First-principles data

| Crystal | Space group | Case | Theory | Transverse strain ε_⊥ orthogonal to [010] and the load under an applied tensile strain of 1% [%] | Transverse strain ε_⊥ orthogonal to [010] and the load under an applied tensile strain of 2.5% [%] | Transverse strain ε_⊥ orthogonal to [010] and the load under an applied tensile strain of 5% [%] | Transverse strain ε_⊥ orthogonal to [010] and the load under an applied tensile strain of 7.5% [%] | Transverse strain ε_⊥ orthogonal to [010] and the load under an applied tensile strain of 10% [%] | Transverse strain ε_⊥ orthogonal to [010] and the load under an applied tensile strain of 11.2% [%] |
|---|---|---|---|---|---|---|---|---|---|
| molybdenum (Mo) | Im-3m, #229 | ordered alloy formed by replacing 1 out of every 16 Mo atoms with Ir, Mo15Ir cell in Pm-3m, no net charge, uniaxial-stress tension in [100], other stress components zero | r²SCAN | -0.3 | -0.7 | -1.3 | -2.0 | -2.8 | -3.2 |